Computed values

compound, space group, method, electronic density of states near the Fermi level (within about 0.4 eV) [states/eV per atom]
ZnScLa2, P4mm, r2SCAN, 1.187